Calculated properties

* UHg2 (P6/mmm): r2SCAN states at the Fermi level 0.47 per eV per atom
* Nb5SiB2 (I4/mcm): r2SCAN states at the Fermi level 0.37 per eV per atom